Compound	System	Method	Remark	Initial-state zinc 1s core-electron binding energy minus its mean value in the film without defects [eV]	Initial-state chemical shift of the Zn 1s XPS binding energy from the same atom's defect-free value [eV]
InGaZnO4 (amorphous, quench rate = 3 K/ps)	Zn atom (bonded to 3 O; to 4 O without the defect; 3.18 Å from the defect) at interstitial H (charge -1; as a hydroxyl; nearest metals In at 2.5 Å, In at 2.5 Å, In at 2.7 Å, Zn at 2.8 Å and Zn at 2.8 Å)	r2SCAN	not checked against measurements; a learned potential made the glass; it may ionize in a larger cell; metals trap two of the electrons, and in HSE06 such forms are almost never as stable as charge +1; includes a lasting rearrangement of the glass; without the cell's charged background, about 0.2 eV higher per unit of positive charge; with the core hole its sign may differ	-0.07	-0.04